Q: What does HSE06 give for CdP2O6 [P-31m]?
A: The calculated electronic band gap is 6.18 eV.

Q: What does r2SCAN give for Co3Al2Ga [P-3m1]?
A: The polycrystalline longitudinal sound velocity is 7.058 km/s, the isotropic aggregate V_S is 4.105 km/s and the Debye temperature derived from elastic moduli is 604.0 K.

Task: estimate the PBEsol+SOC result for MnNiPdO6 [P312].
Answer: maximum local spin moment 2.678 μ_B and maximum absolute local orbital moment 0.020 μ_B

Task: estimate the r²SCAN+D4 result for Mg3Te2S [Cc].
Answer: mean electronic dielectric constant ε_∞ 4.699 and static refractive index n(0) averaged over directions 2.168

Task: estimate the r2SCAN result for Y2PtAu [P4/mmm].
Answer: density 10.71 g/cm3, mean distance to the closest neighbouring atom 3.039 Å, a 3.525 Å, cell parameter along the c axis 7.110 Å and mean distance d_avg of the 14 nearest atoms from the Y site 3.265 Å

Task: estimate the optB88-vdW result for ordered Sc0.6Ga0.4N [R-3m] (remark: doubtful: it includes the strain energy of another functional's geometry).
Answer: enthalpy of formation -1.34 eV/atom

Q: What does GAM give for Na2TlNbO4 [I-42m] ((001) biaxial strain, ε = -3%)?
A: The static ε_r is 14.6.

Task: estimate the LDA result for InGaBAs3 [Imm2].
Answer: enthalpy of formation 0.04 eV/atom

Q: What does SevenNet-l3i5 (machine-learned potential) give for BaCdPt2In [F222]?
A: The enthalpy of formation is -0.63 eV/atom.

Q: What does GW (G0W0@PBE) give for Cu3TaSe4 [P-43m]?
A: The calculated lowest direct bandgap is 1.270 eV.

Task: estimate the rVV10 result for Mo3S2SeTe3 [Cm].
Answer: compression modulus 47 GPa

Task: estimate the PBEsol result for CuPt2Si [C2/m].
Answer: resistivity ρ at 300 K 17.1 μΩ·cm

Task: estimate the PBEsol result for Li2SrSe2 [P-3m1] (remark: without LO-TO splitting).
Answer: highest-frequency Γ mode without LO–TO splitting 353 1/cm

Task: estimate the HSE06 result for BaMgPd2Zn2 [P-3m1].
Answer: calculated electronic band gap 0.00 eV

Q: What does r2SCAN give for ZrCoZn [Cmcm] (remark: without LO-TO splitting)?
A: The highest-frequency Γ mode without LO–TO splitting is 253 1/cm.

Q: What does HSEsol give for ordered Cd0.4Hg0.4Zn0.2Se [R3m]?
A: The calculated lowest direct bandgap is 0.553 eV and the hole effective mass (harmonic mean over directions) is 0.154 mₑ.